First-principles data

VTe2 (vanadium(IV) telluride) (#187), +1% biaxial strain in the (0001) plane by SOGGA → max. atomic spin moment ms 0.963 μB